{"compound": "monoclinic hafnium oxide", "space_group": "P21/c", "system": "hydrogen in an interstitial position paired with hafnium-site aluminum, net magnetization 1 μB (q = +1), 0 μB (q = 0)", "method": "r2SCAN + one-dimensional multiphonon theory with HSE06 coupling", "remark": "the same atoms are lower as another defect; one charge would lose its carrier to a band; the host also self-traps holes; from an extrapolated curve; such values missed their lab check badly, and real capture can be far faster", "hole capture cross section by direct multiphonon emission at room temperature for the defect in charge state 0 [cm²]": 4.4e-19}